Simulation summary

Compound & Method & Interatomic distance R(Zr-H) of the newly created bond in the first product [Å] & BO_Mayer(Zr–H) of the new bond in product 1 & Partial atomic charge (Hirshfeld) on Zr in product 1 [e] & new Si–Cl bond length in the second product [Å] & MBO of the newly formed Si–Cl bond in product 2 & Hirshfeld charge of the silicon atom in the second product [e] \\
\hline
the gas-phase ligand exchange ZrH3Cl + SiH4 → ZrH4 + SiH3Cl & ωB97X-D3(BJ) & 1.85 & 0.96 & 0.73 & 2.05 & 1.13 & 0.34 \\